Formula, Space group, Theory, Remark, Enthalpy of mixing ΔH_mix with respect to pure Cmce phosphorus and Cmce arsenic [meV atom⁻¹]
AsP3, "P-1, No. 2", PET-OMat-S (machine-learned potential), doubtful: it includes the strain energy of another functional's geometry, 24.02